DFT results

According to RPBE on rescaled r2SCAN geometries, the C-N pair (interstitial C and interstitial N) in Ru [P63/mmc] (96-site supercell, 2.68 Å apart, sharing 2 host neighbours, C beside 6 Ru, N beside 6 Ru) (remark: not checked against measurements) has a pair binding energy (positive when binding is favorable) of -0.341 eV.
According to RPBE on rescaled r2SCAN geometries, the substitutional-interstitial Ru-C pair (Ru on the Mo site) in molybdenum [Im3̄m, no. 229] (108-atom host supercell, defects separated by 1.92 Å, no host atom adjacent to both, 5 molybdenum atoms next to the carbon) (remark: not checked against measurements) has a pair binding energy (positive when binding is favorable) of 0.422 eV.
According to r2SCAN, the Co_Cu–Cl_Cu defect pair in copper [Fm3̄m, no. 225] (108-atom host supercell) (remark: this method missed its lab check on indium's pairs in Cu and Ag; a lower filling of the d orbitals may be missing) has a maximum binding energy among the configurations examined (attraction positive) of 0.023 eV.
At the r2SCAN level, interstitial carbon paired with off-centre substitutional fluorine on the rhodium site in rhodium [Fm3̄m, no. 225] (supercell: 108 sites, separation: 4.62 Å, shared host neighbors: none, Rh neighbors: 6 for C, 3 for F) (remark: not checked against measurements; may include binding to the vacancy beside F) shows a pair binding energy (positive when binding is favorable) of 0.053 eV.